{"compound": "4H-CSi", "space_group": "P63mc", "system": "pair made of a Mg substitutional on Si and a B substitutional on C (MgSi–BC), Si at the h site, C at the k site, total moment 2 μB for q = +1 and 1 μB for q = 0, metastable geometry for q = +1", "method": "DD-r2SCAN", "remark": "one charge is never the lowest (negative U); such values missed their lab check", "emission width at 0 K (electron capture at charge +1) [eV]": 0.38}
{"compound": "diamond cubic Si", "space_group": "Fd-3m", "system": "C interstitial (C_i), overall spin moment 1 μB when the defect charge is +1, 0 μB when it is 0", "method": "HISS", "remark": "such values missed their lab check", "emission width at 0 K (electron capture at charge +1) [eV]": 0.17, "emission width at 0 K (hole capture at charge 0) [eV]": 0.16}
{"compound": "monoclinic HfO2", "system": "pair made of an O vacancy defect and a S substitutional on O (VO–SO), first O site 3-coordinate by Hf, mean 2.08 Å, second O site 3-coordinate by Hf, mean 2.08 Å, spin-only moments 1 μB (charge +3) and 0 μB (charge +2), charge +3 in a higher-lying local minimum", "method": "DFT-HSE06", "remark": "it has rearranged away from the named sites; one charge is never the lowest (negative U); such values missed their lab check", "emission width at 0 K (electron capture at charge +3) [eV]": 0.54}
{"compound": "monoclinic O2Zr", "space_group": "P21/c", "system": "C interstitial (C_i), overall spin moment 1 μB when the defect charge is +1, 0 μB when it is 0", "method": "DFT-r2SCAN", "remark": "one charge is never the lowest (negative U); the host also self-traps holes; such values missed their lab check", "emission width at 0 K (hole capture at charge 0) [eV]": 0.62}
{"compound": "cubic Y2O3", "space_group": "Ia-3", "system": "Ni on Y's site, on the Y site with 6 O neighbours at a mean 2.28 Å, net spin 0 μB at charge +1 and 1 μB at charge 0", "method": "DFT-r2SCAN", "remark": "a lower electronic state was found; such values missed their lab check", "emission width at 0 K (electron capture at charge +1) [eV]": 0.52}
{"compound": "zinc-blende GaP", "system": "As substitutional on Ga (AsGa), overall spin moment 1 μB when the defect charge is +1, 0 μB when it is 0", "method": "DFT-r2SCAN", "remark": "such values missed their lab check", "emission width at 0 K (electron capture at charge +1) [eV]": 0.17, "emission width at 0 K (hole capture at charge 0) [eV]": 0.16}
{"compound": "hexagonal GaN", "system": "pair made of a F interstitial and a Ga vacancy defect (F_i–Vac_Ga), overall spin moment 1 μB when the defect charge is +1, 2 μB when it is 0", "method": "DD-r2SCAN", "remark": "the spin is unsure; may be a broken-symmetry spin state; the same atoms are lower as another defect; such values missed their lab check", "emission width at 0 K (electron capture at charge +1) [eV]": 0.30, "emission width at 0 K (hole capture at charge 0) [eV]": 0.41}
{"compound": "beta-Ga2O3", "space_group": "C2/m", "system": "C on O's site next to a vacancy of O, on the O site with 3 Ga neighbours at a mean 1.91 Å and the O site with 4 Ga neighbours at a mean 2.01 Å, net spin 0 μB at charge +2 and 1 μB at charge +1, in a metastable form at charge +2", "method": "DFT-HSE06", "remark": "one charge is never the lowest (negative U); the host also self-traps holes; such values missed their lab check", "emission width at 0 K (hole capture at charge +1) [eV]": 0.51}
{"compound": "wurtzite AlN", "space_group": "P63mc", "system": "pair made of a N vacancy defect and a Hf substitutional on Al (VN–HfAl), overall spin moment 1 μB when the defect charge is +3, 0 μB when it is +2", "method": "DFT-r2SCAN", "remark": "the pair isn't bound at some charges; one charge would lose its carrier to a band; such values missed their lab check", "emission width at 0 K (electron capture at charge +3) [eV]": 0.47}